Calculations on a neutral O vacancy (site 3 of 4) in WTi2IrO8 [Cmm2] (24-atom cell, from the pure elements) with DFT (PBEsol) yield a formation energy of 4.21 eV.